## Ru₂PdAl₃ (Cmmm)
PBEsol results
volume: 13.3 Å³ per atom